Computed values

HSnPO<sub>3</sub> [Cc, no. 9], two-dimensional structure, 2 layers; DFT-LDA; ionization potential (IP): 6.01 eV
ScInGa<sub>2</sub>O<sub>6</sub> [P-3m1, no. 164], (10-10) facet, 11.5 Å film; DFT (PBE); ionization potential (IP): 6.46 eV
α-CsCl [Pm-3m], (110) surface, 5.6 Å film; DFT (r2SCAN); ionization potential (IP): 5.71 eV [observed: CsCl (Pm-3m): ionisation energy 7.71 eV (photoelectric threshold)]
rutile tin(IV) oxide [P4<sub>2</sub>/mnm, no. 136], (001) facet, 4.8 Å film; revTPSS; ionization potential (IP): 6.24 eV [observed: SnO2 (P42/mnm): ionisation energy 7.9 eV]